We ran r²SCAN on an O atom (bonded to 3 Ga; 2.71 Å from the defect) at an O vacancy holding one H (charge +1; as H on metal; the missing O was bonded to 1 In, 2 Ga and 1 Zn; nearest metals Zn at 2.0 Å, Ga at 2.2 Å, In at 2.3 Å, Zn at 3.3 Å and Ga at 3.4 Å) in InGaZnO4 with an amorphous structure (remark: not checked against measurements; a learned potential made the glass; includes a lasting rearrangement of the glass; without the cell's charged background, about 0.2 eV higher per unit of positive charge; with the core hole its sign may differ) and found that its initial-state ΔBE(O 1s) vs. the O mean in the defect-free film is 1.10 eV and its initial-state oxygen 1s core-electron binding energy minus that of the same atom without the defect is 0.37 eV.